crystal, system, functional, remark, Fermi-referenced Ru 3d5/2 XPS binding energy calibrated to a single measured peak [eV], ruthenium 3d5/2 core-electron binding energy shift (ΔCEBE) from the same level in the substrate [eV]
clean Ru(0001), "surface Ru atom (bonded to H and 9 Ru, and to Al of the adsorbate; 0.1 Å above the adsorbate-free surface's top heavy atom) beside intact adsorbed AlHMe2, coverage = 0.99/nm2", RPBE ΔSCF on r²SCAN+rVV10 geometries, "its lab check passed, but had no case like this; at best metastable, as a reacted form is lower", 279.75, -0.25